Computed values

Task: estimate the r²SCAN result for Ca3Ga4Ge2 (space group P-62m).
Answer: D(E_F) 0.36 per eV per atom

Task: estimate the r²SCAN result for CsCl-type LaTl.
Answer: D(E_F) 0.72 per eV per atom

Task: estimate the r2SCAN+rVV10 result for Ba2Pd4BiSb3 (space group P-4m2).
Answer: D(E_F) 0.46 per eV per atom

Q: What does r²SCAN give for SmCuP2 (space group I4/mmm)?
A: The D(E_F) is 0.19 per eV per atom.

Task: estimate the r2SCAN+rVV10 result for AuSnS2 (space group R-3m).
Answer: D(E_F) 0.43 per eV per atom

Q: What does r2SCAN+rVV10 give for NiHfTe (space group Cmcm)?
A: The D(E_F) is 0.51 per eV per atom.

Task: estimate the r²SCAN result for CaLaPd2 (space group P4/mmm).
Answer: D(E_F) 0.43 per eV per atom

Task: estimate the r²SCAN result for SrInSn2 (space group P4/mmm).
Answer: D(E_F) 0.45 per eV per atom

Q: What does r²SCAN give for Sc3Cu4Sn2 (space group P-62m)?
A: The D(E_F) is 0.61 per eV per atom.

Task: estimate the r²SCAN result for Pt3Cu (space group R-3m).
Answer: D(E_F) 1.09 per eV per atom

Task: estimate the r²SCAN result for Pd2ZrAl (space group R-3m).
Answer: D(E_F) 0.52 per eV per atom

Task: estimate the r²SCAN result for ThRhP (space group P63/mmc).
Answer: D(E_F) 0.33 per eV per atom

Q: What does r²SCAN give for SrRh3B2 (space group P6/mmm)?
A: The D(E_F) is 0.21 per eV per atom.

Task: estimate the r²SCAN result for Ca5Pt2Bi (space group I4/mcm).
Answer: D(E_F) 0.63 per eV per atom

Task: estimate the r²SCAN result for Y3GeC (space group Pnma).
Answer: D(E_F) 0.45 per eV per atom

Task: estimate the r²SCAN result for LaPt2ZnGa2 (space group P-3m1).
Answer: D(E_F) 0.50 per eV per atom